Task: estimate the r²SCAN on r²SCAN+rVV10 geometries result for a free-standing (001) film of 6 cation layers cut from monoclinic (P21/c) HfO2 (2×1 cell, bare, doped with 1 Al for Hf and 1 F for O per 53 Å² cell, dopants in the outermost cation layer) (remark: not checked against measurements; includes a lasting rearrangement of the host).
Answer: solution energy per Al, taking up corundum and HF and giving off monoclinic HfO$_2$ and H$_2$O -1.774 eV per Al and vacuum-level step change ΔΔE_vac (doped minus undoped, dopant side minus opposite side) 0.61 eV

Q: What does PBEsol on r²SCAN+rVV10 geometries give for an unsupported (001) nanosheet comprising 6 cationic layers of antipolar Pbca-ZrO$_2$ (hkl for a 10.1 × 5.3 × 5.1 Å cell, adsorbate-free, 2 Zr → Al substitution + 1 O vacancy per 53 Å² cell, Al in cation layer 1 from the surface) (remark: not checked against measurements)?
A: The Al incorporation energy with corundum as the source and monoclinic ZrO$_2$ as the sink is 0.206 eV per Al and the vacuum-level step change ΔΔE_vac (doped minus undoped, dopant side minus opposite side) is -0.03 eV.